compound & case & method & remark & result \\
\hline
dehydrated amorphous SiO$_{2}$ with strained, exposed Si sites and 1.4 free OH/nm² & surface Si atom (bonded to 3 O, and to F of the adsorbate; 1.5 Å below the adsorbate-free surface's top heavy atom) beside reacted SiF4 (split into F3Si (on O) and F (on Si)), coverage 0.69 per nm² & r2SCAN+rVV10 & one small patch, and a learned potential made the glass; the surface is metastable, as it has a lower form; other products may be lower & shortest Si–O bond length 1.61 Å; largest bond length d(Si–O) 1.63 Å; bond length between surface Si and adsorbate F 1.57 Å \\
gas-phase reaction SeH(OSiMe3) → SeH + OSiMe3 & - & a collision-limit estimate on ωB97M(2)//PBE0-D3(BJ) & not checked against measurements & log10(k∞,max/s⁻¹) at 200 °C -12.3; log10(k∞,max/s⁻¹) at 300 °C -7.1; log10(k∞,max/s⁻¹) at 400 °C -3.4 \\
the gas-phase ion-pair formation e⁻ + HOF → OF⁻ + H⁺ + e⁻ & - & CCSD(T)//ωB97X-D3(BJ) & not checked against measurements & thermochemical reaction threshold ΔE(0 K) 15.57 eV \\
gas-phase dissociative ionization e⁻ + AlMe(nPr) → Al(nPr)⁺ + CH3 + 2 e⁻ & - & B2GP-PLYP-D3(BJ)//ωB97X-D3(BJ) & not checked against measurements & thermochemical reaction threshold ΔE(0 K) 9.14 eV \\
InGaZnO$_{4}$ (amorphous) & nearest metal to an H on metal at an O vacancy holding one H (charge -1; with two electrons trapped on metals) & r²SCAN & such values missed their lab check; a learned potential made the glass; some sites may ionize in a larger cell; some sites include a lasting rearrangement of the glass; most sites are probably less stable than at charge +1 & arithmetic mean of the unsigned ⁶⁷Zn quadrupole couplings C_Q (eQV_zz/h) at 15 such zinc sites 20.7 MHz; smallest magnitude of C_Q = e²qQ/h for ⁶⁷Zn among 15 sites where the species is Zn 13.1 MHz; largest absolute ⁶⁷Zn quadrupole coupling constant C_Q among 15 sites occupied by Zn 30.6 MHz; SD (1σ) of abs(C_Q) for ⁶⁷Zn over 15 Zn sites 4.7 MHz; size of the quadrupole coupling C_Q of ⁶⁷Zn (mean over the 12 sites where it's bonded to 3 O and 1 H) 20.7 MHz; size of the quadrupole coupling C_Q of ⁶⁷Zn (mean over the 3 sites where it's bonded to 4 O and 1 H) 20.8 MHz \\
calcium–selenium neutral-atom pair in isolation & lowest electronic state found, positive if the Se end is positive & scalar-relativistic r2SCAN & - & dipole moment at a separation of 1.2 Å -0.79 D; dipole moment at a separation of 1.3 Å 0.46 D; dipole moment at a separation of 1.4 Å -0.39 D; dipole moment at a separation of 1.5 Å -1.52 D; dipole moment at a separation of 1.6 Å -2.86 D; dipole moment at a separation of 1.8 Å -5.81 D \\
H atom transfer from adsorbed CHOH to the Al-terminated RuAl(100) surface, leaving COH* & - & optB88-vdW//rev-vdW-DF2 & not checked against measurements & ΔE$_{rxn}$ (species adsorbed separately) 0.50 eV \\
dissociation of adsorbed SiBr$_{2}$I into SiBr$_{2}$* and I* on Si-terminated t-WSi$_{2}$(112) (tetragonal) & - & harmonic transition-state theory on RPBE//rev-vdW-DF2 & - & log10 k$_{fwd}$ (s⁻¹) at 200 °C 8.1; log10 k$_{fwd}$ (s⁻¹) at 300 °C 8.8; log10 k$_{fwd}$ (s⁻¹) at 400 °C 9.4; log10 of the backward rate constant in site⁻¹ s⁻¹ at 300 °C and unit coverages 5.6 \\